Calculated properties

Task: estimate the PBEsol result for HgSnGePAs in Pm.
Answer: DOS within ~0.2 eV of E_F 0.102 states/eV per atom, G_VRH 22.57 GPa, Hill-averaged Young's modulus 58.46 GPa, ν_VRH 0.295, longitudinal acoustic velocity (polycrystalline average) 3.351 km/s and isotropic aggregate V_S 1.806 km/s

Q: What does r2SCAN give for Co4AgAl5 in #123?
A: The DOS within ~0.2 eV of E_F is 0.310 states/eV per atom, the spin polarization near E_F is 30.09 %, the G_VRH is 87.99 GPa, the Hill-averaged Young's modulus is 222.1 GPa, the second-order elastic constant C11 is 260.8 GPa and the second-order elastic constant C12 is 91.71 GPa.